Compound; Symmetry; Theory; Result
Br5 Cs3 Fe1; I4/mcm, tetragonal; DFT-PBE; "largest atomic moment 3.31 μB; magnetisation 0.00 T; lead of parallel spins over the best other order -1 meV per magnetic atom"
Be3 Nb1 Ni2; Pmn21, orthorhombic; DFT-r2SCAN; "largest atomic moment 0.28 μB; magnetisation 0.14 T; size of the spin polarisation at Fermi level 33 %; lead of parallel spins over the best other order 5.5 meV per magnetic atom"